Simulation summary

When BiYO2I2 (P4mm, #99) is calculated with rVV10, the second-order elastic constant C13 is 17.02 GPa, the second-order elastic constant C33 is 34.58 GPa, the second-order elastic constant C44 is 12.73 GPa and the polycrystalline Poisson's ratio ν (Hill average) is 0.255.
We ran HSE06 on Ca4N2HI (R-3m, #166) and found that its second-order elastic constant C13 is 20.76 GPa, its second-order elastic constant C33 is 82.64 GPa, its second-order elastic constant C44 is 28.24 GPa, its polycrystalline Poisson's ratio ν (Hill average) is 0.219, its v_L (polycrystal) is 5.523 km s⁻¹ and its v_t (polycrystal) is 3.313 km s⁻¹.
When K5AgO2Po (P4/mmm) is calculated with PBEsol, the second-order elastic constant C13 is 14.79 GPa, the second-order elastic constant C33 is 48.00 GPa, the second-order elastic constant C44 is 7.56 GPa, the polycrystalline Poisson's ratio ν (Hill average) is 0.296, the v_L (polycrystal) is 3.331 km s⁻¹ and the v_t (polycrystal) is 1.792 km s⁻¹.
When TiCoAl (I4mm) is calculated with LDA, the second-order elastic constant C13 is 135.8 GPa, the second-order elastic constant C33 is 207.9 GPa, the second-order elastic constant C44 is 100.5 GPa, the polycrystalline Poisson's ratio ν (Hill average) is 0.297, the v_L (polycrystal) is 6.823 km s⁻¹ and the v_t (polycrystal) is 3.668 km s⁻¹.
When LiTlS (P3m1) is calculated with PBEsol, the second-order elastic constant C13 is 10.95 GPa, the second-order elastic constant C33 is 15.84 GPa, the second-order elastic constant C44 is 4.77 GPa, the polycrystalline Poisson's ratio ν (Hill average) is 0.311, the v_L (polycrystal) is 2.154 km s⁻¹ and the v_t (polycrystal) is 1.128 km s⁻¹.
We ran PBEsol on BeHg2CdTe4 (I-4, #82) and found that its second-order elastic constant C13 is 38.15 GPa, its second-order elastic constant C33 is 61.11 GPa, its second-order elastic constant C44 is 24.83 GPa, its polycrystalline Poisson's ratio ν (Hill average) is 0.323, its v_L (polycrystal) is 3.169 km s⁻¹ and its v_t (polycrystal) is 1.619 km s⁻¹.
We ran PBEsol on PtMo2Nb (P4/mmm, #123) and found that its second-order elastic constant C13 is 224.8 GPa, its second-order elastic constant C33 is 298.0 GPa, its second-order elastic constant C44 is 129.6 GPa, its directionally averaged bare plasma frequency is 7.399 eV, its intraband plasma energy for polarisation parallel to the basal plane is 7.333 eV and its ħω_p,c is 7.529 eV.
When Mn3Mo2Si (R-3m, #166) is calculated with PBEsol, the second-order elastic constant C13 is 159.4 GPa, the second-order elastic constant C33 is 461.6 GPa, the second-order elastic constant C44 is 133.2 GPa, the largest on-site spin moment is 1.139 Bohr magnetons, the polycrystalline Poisson's ratio ν (Hill average) is 0.298 and the v_L (polycrystal) is 7.017 km s⁻¹.